Simulation summary

PBEsol predicts that Cd substituting for Cu in RhNiCuZn (space group F-43m) (1 in 8) has an electronic density of states near the Fermi level (within about 0.4 eV) of 1.223 states/eV per atom.
N12 gives scandium incorporated on the titanium sublattice in 1T-TiSe<sub>2</sub> (space group P-3m1, trigonal) (1 of 9 replaced) an electronic density of states near the Fermi level (within about 0.4 eV) of 0.303 states/eV per atom.
HSE06 gives phosphorus incorporated on the tellurium sublattice in Zr<sub>5</sub>Te<sub>4</sub> (space group I4/m, tetragonal) (1 of 12 replaced) an electronic density of states near the Fermi level (within about 0.4 eV) of 0.552 states/eV per atom.
PBEsol gives the neutral carbon vacancy (next to 6 Zr) in ScZrSnC (space group P-3m1, trigonal) (32-atom supercell) an electronic density of states near the Fermi level (within about 0.4 eV) of 0.469 states/eV per atom.
optB88-vdW gives TaW7 (space group Pm-3) (remark: doubtful) an electronic density of states near the Fermi level (within about 0.4 eV) of 0.500 states/eV per atom.
PBEsol predicts that Si substituting for Ge (site 1 of 3) in La2Pd3AgGe4 (space group C222) (1 in 12) has an electronic density of states near the Fermi level (within about 0.4 eV) of 0.483 states/eV per atom.
rVV10 predicts that a neutral O vacancy (next to 2 Bi) in BaBi4O6Cl2 (space group I4/mmm) (26-atom cell) has an electronic density of states near the Fermi level (within about 0.4 eV) of 0.108 states/eV per atom.
r²SCAN gives neutral cobalt on the silicon site in ordered Co<sub>2</sub>Si<sub>0.5</sub>Ge<sub>0.5</sub> (space group Pmc2<sub>1</sub>, orthorhombic) (24-atom supercell) an electronic density of states near the Fermi level (within about 0.4 eV) of 0.719 states/eV per atom, a degree of spin polarisation around E<sub>F</sub> of -45.12 %, a net magnetic moment of the simulation cell (spin only) of 17.66 μB and a maximum site-projected spin moment of 2.073 μB.
r2SCAN+SOC predicts that CaRhBi (space group Pnma, orthorhombic) has an electronic density of states near the Fermi level (within about 0.4 eV) of 0.586 states/eV per atom.
rSCAN predicts that IrSn<sub>2</sub> (space group Fm-3m, cubic) has an electronic density of states near the Fermi level (within about 0.4 eV) of 0.403 states/eV per atom.
optB88-vdW gives neutral hydrogen at an interstitial site in GeSi<sub>4</sub>C<sub>2</sub> (space group Cm, monoclinic) (42-atom supercell) an electronic density of states near the Fermi level (within about 0.4 eV) of 0.138 states/eV per atom.
LDA gives PtPdSn4 (space group P4/mmm) an electronic density of states near the Fermi level (within about 0.4 eV) of 0.393 states/eV per atom.
HISS gives nitrogen incorporated on the tellurium sublattice in merenskyite (PdTe<sub>2</sub>) (1 of 18 replaced) an electronic density of states near the Fermi level (within about 0.4 eV) of 0.335 states/eV per atom.
HSE06+D3(BJ) predicts that the neutral selenium vacancy (site 3 of 4) in Hf<sub>3</sub>Se<sub>4</sub>Te<sub>2</sub> (space group P3m1, trigonal) (36-atom supercell) has an electronic density of states near the Fermi level (within about 0.4 eV) of 0.180 states/eV per atom.
PBEsol gives arsenic incorporated on the germanium sublattice (site 1 of 3) in La<sub>2</sub>Pt<sub>3</sub>HfGe<sub>4</sub> (space group C222, orthorhombic) (1 of 12 replaced) an electronic density of states near the Fermi level (within about 0.4 eV) of 0.380 states/eV per atom.
r²SCAN gives Zn substituting for Ga (4-fold site) in Sr2Pt4Ga3Bi (space group C222) (1 in 9) an electronic density of states near the Fermi level (within about 0.4 eV) of 0.421 states/eV per atom.
r2SCAN+rVV10 predicts that RuI<sub>3</sub> (space group P-31m, trigonal) has an electronic density of states near the Fermi level (within about 0.4 eV) of 0.847 states/eV per atom, a degree of spin polarisation around E<sub>F</sub> of -50.74 % and a maximum site-projected spin moment of 0.630 μB.
AM05 gives Si substituting for Al in Zr5AlSn3 (space group P63/mcm) (1 in 4) an electronic density of states near the Fermi level (within about 0.4 eV) of 0.659 states/eV per atom.
PBEsol predicts that the neutral gallium vacancy in Zn<sub>2</sub>Ga<sub>2</sub>Al<sub>3</sub> (space group P-1, triclinic) (28-atom supercell) has an electronic density of states near the Fermi level (within about 0.4 eV) of 0.376 states/eV per atom.
LDA predicts that arsenic incorporated on the germanium sublattice in a sheet of GeSbTe<sub>3</sub> (25% As doping) (remark: doubtful) has an electronic density of states near the Fermi level (within about 0.4 eV) of 0.420 states/eV per atom.
LDA predicts that neutral titanium on the tellurium site (site 6 of 7) in ordered Zr<sub>0.75</sub>Ti<sub>0.25</sub>Se<sub>0.25</sub>Te<sub>1.75</sub> (space group P3m1, trigonal) (36-atom supercell) has an electronic density of states near the Fermi level (within about 0.4 eV) of 0.635 states/eV per atom.
r²SCAN predicts that Ru<sub>4</sub>NiAl<sub>5</sub> (space group P4/mmm, tetragonal) has an electronic density of states near the Fermi level (within about 0.4 eV) of 0.607 states/eV per atom.
LDA gives LaCu<sub>2</sub>O<sub>4</sub> (space group I4<sub>1</sub>/a, tetragonal) an electronic density of states near the Fermi level (within about 0.4 eV) of 0.419 states/eV per atom and a maximum site-projected spin moment of 0.000 μB.
LDA predicts that the neutral zinc vacancy in Au<sub>5</sub>Ag<sub>4</sub>Zn<sub>4</sub> (space group P-1, triclinic) (26-atom supercell) has an electronic density of states near the Fermi level (within about 0.4 eV) of 0.299 states/eV per atom.
PBEsol predicts that Mn<sub>2</sub>Pt<sub>6</sub>Ni (space group Fmmm, orthorhombic) (remark: not the ground state) has an electronic density of states near the Fermi level (within about 0.4 eV) of 0.956 states/eV per atom, a degree of spin polarisation around E<sub>F</sub> of 35.76 % and a maximum site-projected spin moment of 3.355 μB.
v2-sregTM predicts that Sc<sub>3</sub>Cu<sub>2</sub>Zn (space group P4/mmm, tetragonal) has an electronic density of states near the Fermi level (within about 0.4 eV) of 0.813 states/eV per atom.
BEEF-vdW gives phosphorus incorporated on the carbon sublattice (site 4 of 4) in Ta<sub>5</sub>V<sub>2</sub>C<sub>7</sub> (space group R-3m, rhombohedral) (4.76% P doping) an electronic density of states near the Fermi level (within about 0.4 eV) of 0.393 states/eV per atom.
SOGGA predicts that La<sub>2</sub>Rh<sub>2</sub>In (space group Cmce, orthorhombic) has an electronic density of states near the Fermi level (within about 0.4 eV) of 0.746 states/eV per atom.
r²SCAN gives the neutral iridium vacancy in LaIrAl<sub>6</sub> (space group P4/mmm, tetragonal) (32-atom supercell) an electronic density of states near the Fermi level (within about 0.4 eV) of 0.300 states/eV per atom.
SG4 predicts that the neutral rhodium vacancy (site 1 of 4) in Ti<sub>2</sub>Rh<sub>9</sub>Cu (space group P4/mmm, tetragonal) (48-atom supercell) has an electronic density of states near the Fermi level (within about 0.4 eV) of 0.999 states/eV per atom.
r2SCAN+D3(BJ) predicts that scandium incorporated on the titanium sublattice in TiAu<sub>2</sub> (space group I4/mmm, tetragonal) (1 of 9 replaced) has an electronic density of states near the Fermi level (within about 0.4 eV) of 0.478 states/eV per atom, a degree of spin polarisation around E<sub>F</sub> of 38.94 %, a net magnetic moment of the simulation cell (spin only) of 4.048 μB and a maximum site-projected spin moment of 0.499 μB.
HSE06 gives Ti substituting for Pd in delta-Pd2Al3 (space group P-3m1) (1 in 18) an electronic density of states near the Fermi level (within about 0.4 eV) of 0.240 states/eV per atom.